Computed values

| compound | space group | case | method | remark | result |
|---|---|---|---|---|---|
| Zr3RuO | Cmcm | Se at an interstitial site | r2SCAN | with one O atom pushed out of its site | volume that one added Se atom takes up 27.1 Å³ |
| TbSeBr | Pmmn | - | HSE06 | 4f levels left out | calculated band gap 3.16 eV |
| olivine-type NaGdGeO4 | - | - | r2SCAN | - | volume 14.2 Å³ per atom |
| Hf3C2O | C2/m | P at an interstitial site | r2SCAN | - | change of the cell's net moment with one P atom added 0.00 μB |
| orthorhombic Cu2ZnSiS4 | - | - | r²SCANh | - | net moment 0.00 μB per atom |
| CuCdAlS3 | Cm | - | derived from a search for surface states (r²SCAN) | - | share of the crystal's semilocal gap that the face keeps 100 % |
| Zn2TeSe | R3m | Ni at an interstitial site | r²SCAN+rVV10 | - | binding energy of one added Ni atom -1.73 eV; volume that one added Ni atom takes up 5.7 Å³; change of the cell's net moment with one Ni atom added 0.00 μB |
| Pd4Se(102) | P-421c | - | r2SCAN | - | adsorption energy of whole H2O in r2SCAN -0.63 eV |
| Cu2ZnSiTe2S2 | C2 | In on Si's site | a hydrogen-like model (on r²SCAN's band mass) | a hydrogen-like estimate | defect's acceptor level, above the valence-band top 0.08 eV; defect's deepest level, from the nearer band edge 0.08 eV |
| ScIn3S6 | I41/amd | - | r2SCAN | - | electronic permittivity by r2SCAN 6.43 |
| TiAl3-type TaGa3(112) | - | sites: 1 | RPA, on RPBE's structures | - | adsorption energy of H in the RPA -0.39 eV; adsorption energy of OH in the RPA -0.86 eV; adsorption energy of H less that of OH in the RPA 0.47 eV |
| SrCu2Ga(11-26) | R-3m | - | r²SCAN+rVV10 | - | work function 3.33 eV |
| Sr24Hf5ZrO36 | P-3 | (01-11) surface | r2SCAN | - | surface energy 1.03 J/m² |
| LiTaTeO6 | R3 | (11-23) surface | r²SCAN+rVV10 | may be polar | surface energy 1.64 J/m² |
| NaCa2Ge3O8(OH) | P-1 | (010) surface | r2SCAN | - | surface energy 0.73 J/m² |
| NaPb2Se3(101) | Immm | - | r²SCAN+rVV10 | - | work function 5.00 eV |